## CdSe0.75Te0.25/CdSe on CdSe(110)
HSE06+SOC results
electron barrier from the first layer into the second: -0.143 eV
hole barrier from the first layer into the second: 0.370 eV
calculated first layer's gap: 1.160 eV
calculated second layer's gap: 1.387 eV

## TiC on β-Ga2O3(100)
r²SCAN with HSE06 band edges results
remark: this method failed its lab check
electron barrier: 0.00 eV
hole barrier: 4.19 eV

## Pnma LaCrO3(110) grown on C2/c Nb2O5(100)
r²SCAN+rVV10 with HSE06 band edges results
valence offset (film less substrate): 0.86 eV
conduction offset (film less substrate): 1.16 eV

## Pa-3 CoS2(100)/Fm-3m Rh(100)
r²SCAN+rVV10 results
work of separation: 2.49 J/m²
shortest distance across: 2.26 Å
contact potential: -0.66 eV